First-principles data

Q: What does r²SCAN give for the (10-11) surface of ScHfN (space group P3m1)?
A: The E$_{surf}$ is 1.53 J/m^2.

Q: What does HSE06 give for gadolinium tantalate (GdTaO$_{4}$) (space group P2/c, #13)?
A: The computed electronic band gap is 5.65 eV.